compound; space group; case; method; remark; result
ordered In0.25Ga0.75P; Cm; -; PBEsol; -; atomic volume 21.3 A^3/atom
ordered Ge0.5Si0.5O2(010); Cmmm; 12.3 Å thick film; PBE; doubtful: it includes the strain energy of another functional's geometry; γ_surf 0.85 J m-2
hexagonal-diamond Ge(10-10); -; 10.4 Å layer with hydrogen surface passivation; HSE06; -; calculated bandgap 1.38 eV
ilmenite-type MnSnO3; R-3; neutral O interstitial, 40-atom cell; PBE; -; maximum host-atom displacement 0.795 Å
RhNb; -; (110) thin film, ~8 Å thick, outermost Rh replaced by Ir; LDA; -; work function φ 4.81 eV
ordered Zr0.75Ti0.25O2; I-42m; -; rigid-ion Morse (force field); -; atomic volume 11.2 A^3/atom
Sn2GeBi3Sb3Se12; -; isolated sheet; MACE-MPA-0 (machine-learned potential); doubtful: the cell and its end members may not have kept one structure; ΔE_mix vs. isostructural 2D GeBiSbSe4 and 2D SnBiSbSe4 0.545 meV atom⁻¹
Ni2Pt; I4/mmm; -; LDA; -; atomic volume 11.8 A^3/atom
Al2ZnNiZr2(010); C2/m; 7.6 Å thick film; LDA; doubtful: it includes the strain energy of another functional's geometry; γ_surf 2.19 J m-2
ordered Sc0.25In0.5Al0.25N; -; (010) thin film, approximately 8 Å thick, indexed in the ordered unit cell, with P on the outermost N sites; PBEsol; -; ionization potential (IP) 5.60 eV
IrAl2; P4/mmm; -; PBE; -; "lattice parameter a 4.287 Å; length of lattice vector c 2.816 Å"
Fe3InO6; R3; Hg_In center, 1 of 4 replaced; PBEsol; doubtful; substitutional energy 3.40 eV
ordered W0.6Mo0.4(100); C2/m; 7.0 Å thick film; PBE; -; work function φ 3.67 eV
Sr2PbSnO6; C2/m; -; LDA; doubtful: it includes the strain energy of another functional's geometry; formation energy per atom -2.30 eV atom⁻¹
TiSnS4; P3m1; Ga substituting for Sn, 1 in 4; PBE+D3(BJ); doubtful; "total magnetization of the cell 0.186 Bohr magnetons; largest on-site spin moment 0.016 Bohr magnetons"
Nb2C; -; (10-10) thin film, ~8 Å thick; rSCAN; -; density of states N(E) averaged over approximately E_F ± 0.2 eV 0.765 states/eV per atom